HSE06 hybrid DFT gives Lu2ZnSe4 (Fd-3m) a calculated least direct gap of 1.08 eV, a calculated band gap with spin-orbit coupling of 0.91 eV and a calculated least direct gap with spin-orbit coupling of 0.91 eV. HSE06 hybrid DFT gives SrYAuS3 (Cmcm) a calculated least direct gap of 2.57 eV, a calculated band gap with spin-orbit coupling of 2.53 eV and a calculated least direct gap with spin-orbit coupling of 2.53 eV. HSE06 hybrid DFT predicts that CsRb2PdF5 (P4/mbm) has a calculated least direct gap of 4.72 eV, a calculated band gap with spin-orbit coupling of 4.60 eV and a calculated least direct gap with spin-orbit coupling of 4.62 eV. HSE06 hybrid DFT gives RbCdAsCl6 (P312) a calculated least direct gap of 4.50 eV and a calculated band gap with spin-orbit coupling of 4.37 eV. HSE06 hybrid DFT gives ordered Rb0.2K0.8Cl (C2/m) a calculated least direct gap of 6.53 eV and a calculated band gap with spin-orbit coupling of 6.49 eV. HSE06 hybrid DFT predicts that Cs2Rb2HgSb2 (R-3m) has a calculated least direct gap of 1.62 eV, a calculated band gap with spin-orbit coupling of 1.45 eV and a calculated least direct gap with spin-orbit coupling of 1.45 eV. HSE06 hybrid DFT predicts that C14H12FNO2 (Pc) has a calculated least direct gap of 3.66 eV and a calculated band gap with spin-orbit coupling of 3.62 eV. HSE06 hybrid DFT gives SrCrPa2O8 (Cmmm) a calculated least direct gap of 2.32 eV and a calculated band gap with spin-orbit coupling of 2.33 eV.